Simulation summary

ScGaO3 in R32 was studied in DFT-PBEsol, where its elastic constant C33 equals 289.2 GPa, its elastic constant C44 equals 78.23 GPa, its Poisson's ratio (Hill average) equals 0.316, its longitudinal speed of sound in a polycrystal equals 7.844 km/s, its transverse speed of sound in a polycrystal equals 4.065 km/s and its elastic Debye temperature equals 616.1 K. In₄AgNi in P4/mmm was studied in DFT-PBEsol, where its elastic constant C33 equals 99.39 GPa, its elastic constant C44 equals 28.96 GPa, its Drude plasma energy (mean over directions) equals 6.939 eV, its Drude plasma energy (in the basal plane) equals 7.210 eV, its Drude plasma energy (along c) equals 6.362 eV and its resistivity times mean free path, ρλ (mean over directions) equals 10.87 10⁻¹⁶ Ω m². Within DFT-PBEsol, GaNbHfC in P-3m1 is found to have an elastic constant C33 of 283.2 GPa, an elastic constant C44 of 123.2 GPa, a Poisson's ratio (Hill average) of 0.220, a longitudinal speed of sound in a polycrystal of 5.764 km/s, a transverse speed of sound in a polycrystal of 3.454 km/s and an elastic Debye temperature of 461.1 K. BaCuAl3 in I4mm was studied in DFT-PBEsol, where its elastic constant C33 equals 86.38 GPa, its elastic constant C44 equals 51.17 GPa, its Drude plasma energy (mean over directions) equals 4.909 eV, its Drude plasma energy (in the basal plane) equals 5.193 eV, its Drude plasma energy (along c) equals 4.287 eV and its resistivity times mean free path, ρλ (mean over directions) equals 13.16 10⁻¹⁶ Ω m². Within rVV10, SnB₂O₃Br₂ in P31m is found to have an elastic constant C33 of 29.46 GPa, an elastic constant C44 of 9.81 GPa, a Poisson's ratio (Hill average) of 0.287, a longitudinal speed of sound in a polycrystal of 4.312 km/s, a transverse speed of sound in a polycrystal of 2.358 km/s and an elastic Debye temperature of 305.0 K. Within DFT-PBEsol, BaGaAlS4 in P4/nbm is found to have an elastic constant C33 of 98.66 GPa, an elastic constant C44 of 16.69 GPa, a Poisson's ratio (Hill average) of 0.270, a longitudinal speed of sound in a polycrystal of 4.178 km/s, a transverse speed of sound in a polycrystal of 2.347 km/s and an elastic Debye temperature of 266.2 K. Within DFT-PBEsol, Ca2PtIn in P4/mmm is found to have an elastic constant C33 of 51.54 GPa, an elastic constant C44 of 37.05 GPa, a Poisson's ratio (Hill average) of 0.315, a longitudinal speed of sound in a polycrystal of 3.443 km/s, a transverse speed of sound in a polycrystal of 1.789 km/s and an elastic Debye temperature of 208.0 K. BiInRb₂I₆ in R-3 was studied in DFT-PBEsol, where its elastic constant C33 equals 13.35 GPa, its elastic constant C44 equals 6.81 GPa, its Poisson's ratio (Hill average) equals 0.357, its longitudinal speed of sound in a polycrystal equals 2.017 km/s, its transverse speed of sound in a polycrystal equals 0.951 km/s and its elastic Debye temperature equals 88.65 K.